Calculated properties

* CuAgZnBr4 in P222: GFN1-xTB (tight binding) (remark: doubtful: it relaxed to a cell whose proportions differ from the given one's by over 8%) hole mass (harmonic mean over directions) 2.745 m_e, shear modulus (Hill average) 6.08 GPa, Young's modulus (Hill average) 16.48 GPa, highest zone-centre vibration of the computed cell 188.4 cm⁻¹, energy of mixing from Cu2ZnBr4 and Ag2ZnBr4 in the P-42m structure -9.533 meV/atom, Poisson's ratio (Hill average) 0.356
* FePb₂C₆N₆ in #147, 2D sheet, layer number N = 1: TASK ionization energy 4.6 eV
* ZrSn₂S₂Se₄ in #12, 2D sheet, layer number N = 1: LDA (remark: doubtful: it includes the strain energy of another functional's geometry) energy of formation -0.6 eV/atom
* Ni2AuCuSn4 in P-3m1, (10-10) surface, 10.5 Å film: HSE06 work function 4.4 eV
* (112̄0)-oriented Cd₃ZnS₃Te surface in #156, d_slab = 6.2 Å: HISS ionization energy 6.4 eV
* (001)-oriented intermetallic Y₂ZnSn surface in #11, d_slab = 7.9 Å: r2SCAN density of states within about 0.2 eV of the Fermi level 1.180 states/eV per atom
* MnAuGa2 in Pmma: PBEsol net moment 0.6 μB/atom
* potassium copper chloride (KCuCl₂), (112̄0)-oriented slab, ca. 10 Å thick, in the ordered crystal's own setting: HISS ionization energy 7.1 eV
* rubidium titanium chloride (Rb₃TiCl₆) in #148: AK13 largest spin moment on one atom 0.963 μB
* lanthanum gold oxide (LaAuO) in #166: MACE-MPA-0 (machine-learned potential) energy of formation -2.3 eV/atom
* rubidium magnesium cadmium fluoride (Rb₂MgCdF₆) in #225, neutral F vacancy, 30-atom host supercell: r2SCAN mean outward shift of the defect site's first shell of neighbours -0.026 Å, largest shift of a host atom 0.251 Å
* FeOs2RuAl8 in Pm: HSE06 density of states within about 0.4 eV of the Fermi level 0.209 states/eV per atom, spin polarisation near the Fermi level 4.35 %, largest spin moment on one atom 2.311 μB
* TiNbWO8 in Amm2, Ta substituting for Nb, 1 in 4: r2SCAN lattice constant a 3.831 Å, lattice constant b 6.616 Å, lattice constant c 10.16 Å, mean distance from the doped site to its 7 nearest neighbours 2.030 Å, change in volume per atom 0.186 %
* Hf2Zr3C5 in C2/m, (100) surface, 9.5 Å film: HSE06 (remark: doubtful: it includes the strain energy of another functional's geometry) surface energy 4.1 J/m2
* In₆NAs₅ in #8, neutral In vacancy (site 2 of 4), supercell size: 36 atoms, reference: pure elements: HSE06 (remark: doubtful: it includes the strain energy of another functional's geometry) defect formation energy 3.8 eV
* lead zirconium oxide (PbZrO₃) in #74, substitutional Nb impurity at the Zr site, 1 out of 6: HSE06 substitution energy 3.2 eV
* MoRuCoAl9 in R3: r2SCAN (remark: doubtful: the run may have ended in a false, metastable or unconverged electronic or spin state) density of states within about 0.4 eV of the Fermi level 0.314 states/eV per atom, spin polarisation near the Fermi level -39.89 %
* Sr2Rh4InAs3 in P-4m2, neutral Rh vacancy (site 1 of 3), 30-atom cell, from the pure elements: PET-OMat-S (machine-learned potential) defect formation energy 1.1 eV
* UPtSn in P-62m, (10-10) surface, 6.3 Å film: PBEsol (remark: doubtful: the result may have an error that comes from the set-up or the analysis) largest spin moment on one atom 2.360 μB
* RhIn2 in Fm-3m, (111) surface, 14.5 Å film: HISS work function 4.0 eV
* SrPt2CuGa in I-4m2, (100) surface, 6.3 Å film: MS-PBEl (remark: doubtful: it includes the strain energy of another functional's geometry) surface energy 1.0 J/m2
* tantalum oxide (TaO₂) in #14, (010) slab, d_slab = 9.6 Å: HSE06 electron affinity 3.6 eV
* FeC₆Sn₂N₆ in #147, 2D sheet, number of layers: 2: HSE12s+SOC electron affinity 1.4 eV
* cobalt gallium germanide (Co₂Ga₂Ge) in #164, substitutional Sn impurity at the Ga site, 1 out of 12: r²SCAN+rVV10+SOC (remark: doubtful: it includes the strain energy of another functional's geometry) substitution energy 0.6 eV
* (100)-oriented Hg₂As₃Br surface in #15, d_slab = 8.0 Å: r2SCAN surface energy 0.3 J/m2
* intermetallic TiCoAl₄ in #38: HSE12s density of states within about 0.4 eV of the Fermi level 0.404 states/eV per atom
* intermetallic Fe₂RhAu in #123, substitutional Ga impurity at the Au site, 1 out of 8: HSE06 (remark: doubtful: the cells may be in different spin or electronic states, so their differences needn't come from the stated change) density of states within about 0.4 eV of the Fermi level 0.416 states/eV per atom, spin polarisation near the Fermi level -59.97 %, net spin moment of the cell 58.99 μB, largest spin moment on one atom 3.464 μB
* intermetallic Hf₂ZrCo₃ in #123, substitutional Ir impurity at the Co site (14-fold site), 1 out of 12: PBEsol+DMFT largest lasting moment of a d shell in the paramagnet 0.725 μB, largest instantaneous moment of a d shell 1.565 μB
* intermetallic BaMgAu in #187: vdW-DF3-opt2 density of states within about 0.4 eV of the Fermi level 0.753 states/eV per atom
* ordered In₀.₂₅Ga₀.₇₅Se in #8: r²SCAN+D3(BJ) mean electron mass 0.14 m_e
* NbWS₂Se₂ in #8, neutral interstitial Cu atom, supercell size: 24 atoms, reference: pure elements: vdW-DF3-opt1 (remark: doubtful: it includes the strain energy of another functional's geometry) defect formation energy -0.3 eV
* intermetallic PdAu₃ in #25, neutral Au vacancy (site 3 of 3), 32-atom host supercell: optPBE-vdW density of states within about 0.4 eV of the Fermi level 0.399 states/eV per atom